According to DFT-r2SCAN, P<sub>S</sub> in zinc blende ZnS (No. 216) (charge +3, C1 symmetry, local vibrational mode: the 2nd highest of 4 found about its light atoms, mainly a stretch of S-P) (remark: the defect has a further local mode, which wasn't calculated; the cell may be too small) has a harmonic wavenumber of 419 cm-1, a harmonic vibrational frequency (64-site supercell, single k-point) of 412 cm-1 and a harmonic wavenumber ω for ³⁴S labelling of a single ³²S site at a distance of 2.19 Å from the defect P atom of 414 cm-1. According to LAK on r²SCAN geometries, AlSb:Si (F-43m, N_Si = 2.7×10²⁰ cm⁻³, 1.56% of Sb sites) (periodic array of neutral dopants, at the undoped r2SCAN+rVV10 lattice, no spin-orbit coupling) (remark: not checked against measurements) has a number of free holes per dopant atom of 1. According to DFT-r2SCAN, Hg<sub>Ti</sub> in rutile TiO<sub>2</sub> (net spin 0 μB at charge 0 and 1 μB at charge -1, in a metastable form at charge 0) (remark: one charge is never the lowest (negative U); depends on the cell's size; from an extrapolated curve; such barriers missed their lab check, and real ones can be far lower) has a classical activation energy for electron capture at charge 0, from the CC diagram of 0.35 eV. According to DFT-r2SCAN, the N<sub>O</sub>-N<sub>O</sub> complex in alpha-quartz GeO<sub>2</sub> (No. 152) (in its lowest form at each charge) (remark: not checked against measurements) has a (1+/0) defect level above the top of the valence band of 2.32 eV, a pressure derivative of the (+1/0) level position above the valence-band maximum of 17 meV/GPa and a pressure derivative of the (+1/0) level depth below the conduction-band minimum of 25 meV/GPa. At the HSE06 ΔSCF on r²SCAN+rVV10 geometries level, an N atom (in C12H33HfN4; bonded to 2 C and Hf; one of 2 alike) of reacted Hf(NEtMe)4 (turned into C12H33HfN4 (with H from the slab, on Hf and O)) on hydroxylated monoclinic HfO2(-111), with 2.3 terminal OH, 2.3 bridging OH and 2.3 H2O per nm² (coverage 0.76 per nm²) (remark: not checked against measurements; other products may be lower) shows a change in N 1s binding energy from its value for N bonded to 2 C and one Hf in tetrakis(ethylmethylamido)hafnium(IV) vapour of -0.47 eV. According to r²SCAN ΔSCF on HSE06 geometries, an O atom (bonded to 3 Zr at 2.02 to 2.09 Å; 2.3 Å from the defect's centre; 5.2 Å into the amorphous Hf0.5Zr0.5O2 from the interface) at an O vacancy (charge 0; 5.6 Å into the amorphous Hf0.5Zr0.5O2 from the interface) in a stack of non-crystalline Hf<sub>0.5</sub>Zr<sub>0.5</sub>O<sub>2</sub> layer over a non-crystalline SiO<sub>2</sub> underlayer (remark: atoms' shifts narrowly missed their lab check; one small model of the interface; includes a wider rearrangement of the stack) has a ΔE<sub>B</sub>(O 1s) relative to the same atom in the defect-free system of 0.04 eV. At the RPBE ΔSCF on r²SCAN+rVV10 geometries level, an S atom (bonded to 2 H, and to Ta of the surface) of intact adsorbed H2S on TaN(100) (cubic, clean, distorted) (coverage 0.65 per nm²) (remark: its lab check passed, but had no case like this; the thin slab distorts; the surface is metastable, as it has a lower form; the slab is probably too thin, so it may be 0.4 eV off; at best metastable, as a reacted form is lower) shows a S 2p3/2 binding energy (referenced to the Fermi level, calibrated to one measured line) of 164.39 eV. According to transition-state theory with Eckart tunneling on PW6B95-D3(BJ)//ωB97X-D3(BJ), the gas-phase ligand exchange Cu(dmap)2 + AlH(CH3)2 → CuH(dmap) + Al(dmap)(CH3)2 (dmap: 1-dimethylamino-2-propoxide) (remark: not checked against measurements; in ωB97M-V at 300 °C it's limited by collisions, so only an upper bound; overstated, as the saddle lies below the reactants; the pair may be trapped as a complex) has a log10 k<sub>HPL</sub> at 100 °C (k in cm³/molecule/s) of -9.5, a log10 k<sub>HPL</sub> at 200 °C (k in cm³/molecule/s) of -9.4, a log10 k<sub>HPL</sub> at 300 °C (k in cm³/molecule/s) of -9.4 and a log10 k<sub>HPL</sub> at 400 °C (k in cm³/molecule/s) of -9.4.